DFT results

| compound | symmetry | case | functional | remark | electron affinity [eV] | lab value |
|---|---|---|---|---|---|---|
| Sc2SnO5 | Cmcm | (001) surface, 15.7 Å film | DFT (PBEsol) | - | 2.0 | - |
| ZrSiC2 | R3m, rhombohedral | (11-20) surface plane, 6.6 Å thin film | DFT (PBE) | - | 2.5 | - |
| zinc-blende cadmium telluride | - | (110) surface plane, 20.6 Å thin film | DFT (PBE) | - | 4.1 | CdTe (zinc blende, F-43m): electron affinity = 4.28 eV (300 K) |
| delta-gallium selenide | P63mc, hexagonal | 2D form, N = 4 layers | HSE06@PBE | - | 3.8 | GaSe (phase not stated): electron affinity = 3.35 eV |
| baddeleyite-type titanium dioxide | - | (001) surface plane, 7.5 Å thin film | DFT (PBE) | - | 4.8 | TiO2 (rutile, P42/mnm): electron affinity = 3.9 eV (approximate) |
| beta-Ge3N4 | P63/m | (0001) surface, 4.6 Å film | SCAN | - | 5.7 | - |
| aluminum bromide (AlBr3) | C2/m, monoclinic | 2D form, 1-layer-thick film | r2SCAN+rVV10 | - | 2.7 | - |
| SnSiO4 | I41/amd | (110) surface, 4.6 Å film | DFT (PBEsol) | - | 6.2 | - |
| Ge3Si3P4As2 | Cm | sheet, 2 layers | PBE+D3(BJ) | doubtful | 3.9 | - |
| perovskite BaZrS3 | Pnma | (100) surface, 14.2 Å film | HSE06@PBE | - | 4.2 | - |
| half-Heusler lithium zinc nitride | - | (110) surface plane, 5.2 Å thin film | RPBE+D3 | - | 3.3 | - |
| WSSe | P3m1, trigonal | 2D form, N = 3 layers | PBE+D3(BJ) | doubtful | 3.9 | - |
| GaAlNAs | P3m1, trigonal | (11-20) surface plane, 7.2 Å thin film | PW91 | - | 4.4 | - |
| MgZnO2 | P4/mmm | (110) surface, 12.7 Å film | HSE06 hybrid DFT | - | 2.5 | - |
| lanthanum yttrium oxide (LaYO3) | P3m1, trigonal | (11-20) surface plane, 3.8 Å thin film | HSE06@PBE | - | 1.2 | - |
| SrCaPCl | P4/mmm | (110) surface, 6.1 Å film | revPBE+D3(BJ) | - | 2.0 | - |